Computed values

* rhombohedral Bi₂Rh₃S₂ (R3̄m, rhombohedral), Va_Rh× center, 28-site supercell: r2SCAN+SOC density of states N(E) averaged over approximately E_F ± 0.4 eV 0.515 states/eV per atom
* tetragonal Y₅BSe₄ (I4/m, tetragonal), Sc_Y center (next to 2 B and 4 Se), 1 in every 15 substituted: HSE12s density of states N(E) averaged over approximately E_F ± 0.4 eV 0.289 states/eV per atom
* cubic Al₂Zr₃O (P4₁32, cubic): OFR2 density of states N(E) averaged over approximately E_F ± 0.4 eV 0.500 states/eV per atom
* NbAlF5 (C2/m): PBEsol (remark: doubtful: it relaxed to a cell whose proportions differ from the given one's by over 8%) density of states N(E) averaged over approximately E_F ± 0.4 eV 0.759 states/eV per atom
* rhombohedral Nb₃Ta₂TiC₃ (R3, rhombohedral), Nᵢ× center, 36-site supercell: HSE06 density of states N(E) averaged over approximately E_F ± 0.4 eV 0.299 states/eV per atom
* trigonal Cu₅Ni₂Co₃ (P3m1, trigonal): HSEsol density of states N(E) averaged over approximately E_F ± 0.4 eV 0.399 states/eV per atom, degree of spin polarisation around E_F -42.98 %, largest on-site spin moment 2.142 μ_B
* orthorhombic Al₄Pt₃IrSr₂ (C222, orthorhombic), Zn_Pt center (4-fold site), 1 in every 9 substituted: r²SCAN density of states N(E) averaged over approximately E_F ± 0.4 eV 0.467 states/eV per atom
* orthorhombic Ga₄N₃As (Pmn2₁, orthorhombic): r2SCAN+SOC (remark: doubtful) density of states N(E) averaged over approximately E_F ± 0.4 eV 0.082 states/eV per atom
* orthorhombic In₂CrSe₄ (Imma, orthorhombic): HSE06 density of states N(E) averaged over approximately E_F ± 0.4 eV 0.148 states/eV per atom, degree of spin polarisation around E_F 39.98 %, largest on-site spin moment 3.640 μ_B
* Pb3CdSn2Te6 (Pm): PBEsol density of states N(E) averaged over approximately E_F ± 0.4 eV 0.135 states/eV per atom
* rhombohedral Ga₂NiFe₄ (R3̄m, rhombohedral), Cᵢ× center, 28-site supercell: BLYP density of states N(E) averaged over approximately E_F ± 0.4 eV 0.564 states/eV per atom, degree of spin polarisation around E_F -14.13 %, largest on-site spin moment 2.473 μ_B
* trigonal Al₂TiSr₃O₉ (P3̄m1, trigonal), Va_Al× center, 45-site supercell: r²SCAN density of states N(E) averaged over approximately E_F ± 0.4 eV 0.707 states/eV per atom
* rhombohedral CuIrMg₂O₆ (R3, rhombohedral), Ni_Cu center, 1 in every 4 substituted: AM05 density of states N(E) averaged over approximately E_F ± 0.4 eV 0.582 states/eV per atom, degree of spin polarisation around E_F -0.51 %, total spin magnetic moment of the cell 0.447 μ_B, largest on-site spin moment 0.153 μ_B
* monoclinic Ga₆N₅Sb (Pm, monoclinic), Cuᵢ× center, 24-site supercell: SOGGA density of states N(E) averaged over approximately E_F ± 0.4 eV 0.104 states/eV per atom
* orthorhombic Pd₅RuGeSi₂ (Amm2, orthorhombic), Va_Pd× center (site 1 of 3), 36-site supercell: HSE12s density of states N(E) averaged over approximately E_F ± 0.4 eV 0.338 states/eV per atom
* cubic AlFe₄W (F4̄3m, cubic): r²SCAN density of states N(E) averaged over approximately E_F ± 0.4 eV 0.604 states/eV per atom, degree of spin polarisation around E_F 22.30 %, largest on-site spin moment 2.381 μ_B
* V3Ni (Pm-3n): r²SCAN density of states N(E) averaged over approximately E_F ± 0.4 eV 1.267 states/eV per atom, G_Hill 104.5 GPa, VRH Young's modulus 269.8 GPa, second-order elastic constant C11 403.9 GPa, second-order elastic constant C12 121.1 GPa, second-order elastic constant C44 85.20 GPa
* monoclinic Ga₂Ni₄La₂Ca (C2/m, monoclinic): r2SCAN+SOC density of states N(E) averaged over approximately E_F ± 0.4 eV 0.611 states/eV per atom
* orthorhombic ZnCo₂ZrHf (Imm2, orthorhombic): WC density of states N(E) averaged over approximately E_F ± 0.4 eV 0.873 states/eV per atom
* orthorhombic SnZnCu₂Se₂Te₂ (Fmm2, orthorhombic), Cd_Cu center, 1 in every 8 substituted: PBEsol density of states N(E) averaged over approximately E_F ± 0.4 eV 0.208 states/eV per atom
* monoclinic Pd₇Sr₃Si₂ (C2/m, monoclinic): PBEsol density of states N(E) averaged over approximately E_F ± 0.4 eV 0.394 states/eV per atom
* TaWNb2Si4P4 (I4mm): TASK density of states N(E) averaged over approximately E_F ± 0.4 eV 0.191 states/eV per atom
* orthorhombic In₃N₂P (Cmc2₁, orthorhombic), Ga_In center (site 3 of 3), 1 in every 12 substituted: PBEsol density of states N(E) averaged over approximately E_F ± 0.4 eV 0.064 states/eV per atom
* HfWSi (Pnma), As substituting for Si, 1 in 8: AM05 density of states N(E) averaged over approximately E_F ± 0.4 eV 0.439 states/eV per atom
* cubic Zn₇Pd (Fm3̄m, cubic), Mg_Zn center (next to 12 Zn), 1 in every 28 substituted: r²SCAN density of states N(E) averaged over approximately E_F ± 0.4 eV 0.239 states/eV per atom
* hexagonal SnNi₂Sb (P6̄m2, hexagonal), Va_Ni× center, 32-site supercell: r2SCAN+rVV10 density of states N(E) averaged over approximately E_F ± 0.4 eV 0.466 states/eV per atom
* orthorhombic ScB₂C (Pmma, orthorhombic): r2SCAN+rVV10 density of states N(E) averaged over approximately E_F ± 0.4 eV 0.244 states/eV per atom
* monoclinic Au₈Ni₄Ca (C2/m, monoclinic), Ga_Au center (14-fold site), 1 in every 16 substituted: r²SCAN density of states N(E) averaged over approximately E_F ± 0.4 eV 0.700 states/eV per atom
* hexagonal Sn₃Ti₅ (P6₃/mcm, hexagonal): r2SCAN+SOC density of states N(E) averaged over approximately E_F ± 0.4 eV 0.837 states/eV per atom
* CoAl2 (P4/mmm), Cd substituting for Al, 1 in 16: rev-vdW-DF2 density of states N(E) averaged over approximately E_F ± 0.4 eV 0.451 states/eV per atom
* tetragonal BiCu₂La₅ (I4/mcm, tetragonal), Ba_La center (12-fold site), 1 in every 20 substituted: r2SCAN+SOC (remark: doubtful: the cells may differ in a second way, such as a distortion that only some of them made, so their differences needn't come from the stated change) density of states N(E) averaged over approximately E_F ± 0.4 eV 1.048 states/eV per atom
* tetragonal Cu₃AsS₄, Pd_As center, 1 in every 4 substituted: WC density of states N(E) averaged over approximately E_F ± 0.4 eV 0.352 states/eV per atom